Q: What does r2SCAN+SOC give for FeCo2Pb (Fm-3m)?
A: The calculated bandgap energy is 0.00 eV.

Task: estimate the r2SCAN meta-GGA result for LaMn₂In₂B (#123) (lattice fixed to that of LaRu₂In₂B).
Answer: N(E) within ~0.2 eV of E_F 0.594 states/eV per atom, spin polarisation in the vicinity of the Fermi level -1.88 % and max. atomic spin moment m_s 3.245 Bohr magnetons

Task: estimate the HSE06+D3(BJ) result for ZnS₂C₂Se₆F₆ (#148).
Answer: calculated minimum vertical band gap 0.749 eV

Q: What does r2SCAN meta-GGA give for Mn2ZrCSi (Cmcm) (spins ferromagnetic)?
A: The V/N is 12.7 A^3/atom.

Q: What does r2SCAN+D3(BJ) give for LiCoCl₃ (#36) (ferromagnetic order)?
A: The calculated bandgap energy is 1.57 eV.

Q: What does HSE06 hybrid DFT give for Pb₂RuBiO₆ (#225)?
A: The density ρ is 9.279 g/cm³, the mean distance to the closest neighbouring atom is 2.169 Å, the lattice parameter along the a axis is 8.374 Å and the average Pb-site bond length (12 nearest neighbors) is 2.965 Å.

Task: estimate the HSE06 hybrid DFT result for Ta₆PtAl (#200) (remark: doubtful: it includes the strain energy of another functional's geometry).
Answer: formation energy per atom -0.36 eV atom⁻¹

Task: estimate the DFT (PBEsol) result for La₃CuPbSe₇ (#173).
Answer: V/N 25.6 A^3/atom

Task: estimate the DFT (PBEsol) result for Ag₅Si₃ (#12).
Answer: N(E) within ~0.2 eV of E_F 0.316 states/eV per atom

Q: What does HSE06@PBE give for Rb₄SiO₄ (#2) (-1% axial strain in the [100] direction)?
A: The calculated minimum vertical band gap is 4.374 eV.

Q: What does DFT-LDA give for Zr3Pd3Al2Ga (Ama2) (remark: doubtful: it includes the strain energy of another functional's geometry)?
A: The energy relative to the Amm2 ordering with 33% unlike pairs is 2.323 meV atom⁻¹.

Task: estimate the PET-OMat-S (machine-learned potential) result for Ag2NiCuAl6 (Amm2).
Answer: minimum optical phonon frequency ω_min at the Γ point (imaginary modes negative) -85.57 1/cm

Q: What does DFT (PBEsol) give for Cd2Zn3Te5 (I-4m2)?
A: The calculated bandgap energy is 0.89 eV.
In experiments on Cd0.4Zn0.6Te (alloy, zincblende, F-43m), the optical gap is 1.7 eV (film, direct, thermally evaporated, annealed at 400 C in Ar, UV-VIS-NIR spectroscopy).

Task: estimate the DFT (PBEsol) result for LaCuGa₃ (#107) (+1% axial strain in the [110] direction).
Answer: N(E) within ~0.2 eV of E_F 0.315 states/eV per atom and strain energy 0.494 meV atom⁻¹

Q: What does optB88-vdW give for Fe₃IrN (#221)?
A: The N(E) within ~0.2 eV of E_F is 1.028 states/eV per atom, the spin polarisation in the vicinity of the Fermi level is -18.98 % and the max. atomic spin moment m_s is 2.210 Bohr magnetons.

Task: estimate the r2SCAN meta-GGA result for ordered InP₀.₄As₀.₆ (#119) (+1.6% (110) biaxial strain).
Answer: strain energy 3.554 meV atom⁻¹ and average in-plane stress (tensile positive) 1.290 GPa